DFT results

smithsonite (zinc carbonate) in R-3c, #167 was studied in PBE+D3(BJ) (remark: doubtful: it includes the strain energy of another functional's geometry), where its formation energy per atom equals -1.42 eV atom⁻¹. Measurements on it find a formation enthalpy of -812.78 kJ/mol (298.15 K).